DFT (r2SCAN) gives Si at an interstitial site (Si_i) in wurtzite aluminium nitride (defect charge of +2) a radial distance R of the 3 nearest N atoms from Si of 1.79 Å, a radial distance R of the 3 nearest Al atoms from Si of 2.39 Å and a distance from Si to each of its 4th through 6th closest Al neighbors of 2.42 Å.